Calculated properties

formula; space group; system; functional; result
PuSb; Fm-3m; -; HSE12; theoretical band gap 0.00 eV
In2PtIrMg4(11-20) slab; P-6m2; 4.6 Å film; HSE06 hybrid DFT; work function 3.71 eV
ZnPtTi4; P4/mmm; -; SevenNet-l3i5 (machine-learned potential); "shear modulus (Hill average) 36.17 GPa; Young's modulus (Hill average) 99.57 GPa; elastic constant C11 165.7 GPa; elastic constant C12 139.1 GPa; elastic constant C13 117.7 GPa; elastic constant C33 143.4 GPa"
ordered ZnSn0.5Ge0.5WO6; P-3; -; DFT (PBEsol); formation energy -1.80 eV/atom